Formula	System	Method	Remark	Standard-state Gibbs free energy change (25 °C) [kJ/mol]
aqueous conversion of [Fe(C2H2N3)(H2O)5]⁺ (octahedral, quintet, ligand bound by 1 ring N) to [Fe(C2H3N3)(OH)(H2O)4]⁺ (octahedral, quintet, ligand bound by 1 ring N, protonated at ring N)	balanced by liquid water; ligand, in any protonation state: 1,2,4-triazole	ωB97M-V/SMD//B3LYP-D4 with 12 explicit outer waters and a learned potential's vibrations	not checked against measurements; unsure by about 10 kJ/mol	12.0